compound; space group; case; theory; remark; result
alpha-Al2O3; R-3c; nitrogen-for-oxygen substitution next to a fluorine-for-oxygen substitution, charge +1, spin 1/2, about C1 symmetry, nucleus: O with 4 Al at 1.85 to 2.02 Å, 2.64 Å from the atom with the most spin; DD-PBE0 on HSE06 geometries; -; "isotropic part of the ¹⁷O hyperfine tensor -14.9 MHz; axial component of the ¹⁷O hyperfine tensor, (A∥ − A_iso)/2 -6.37 MHz; ¹⁷O CQ 2.50 MHz; Voronoi spin population of the atom 0.036 electrons"
polar orthorhombic HfO2; Pca21; magnesium-for-hafnium substitution, charge -1, spin 1/2, about C1 symmetry, nucleus: O with 3 Hf at 2.05 to 2.15 Å, 2.76 Å from the atom with the most spin; PBEsol on HSE06 geometries; "this charge is never the stable one; the electron may be partly the host's own"; "isotropic part of the ¹⁷O hyperfine tensor -3.67 MHz; axial component of the ¹⁷O hyperfine tensor, (A∥ − A_iso)/2 -4.90 MHz; ¹⁷O CQ 2.08 MHz; Voronoi spin population of the atom 0.029 electrons"
monoclinic ZrO2; P21/c; Al on Zr's site next to N on O's site, charge +1, spin 1/2, on the O site with 3 Zr at a mean 2.09 Å, about C1 symmetry, nucleus: O with 3 Zr at 2.11 to 2.23 Å and 1 Al at 2.41 Å, 2.7 Å from the atom with the most spin; r²SCAN on HSE06 geometries; "this charge is never the stable one; in a test radical the isotropic part was over 25% off the all-electron value"; "isotropic part of the ¹⁷O hyperfine tensor -8.02 MHz; axial component of the ¹⁷O hyperfine tensor, (A∥ − A_iso)/2 -4.41 MHz"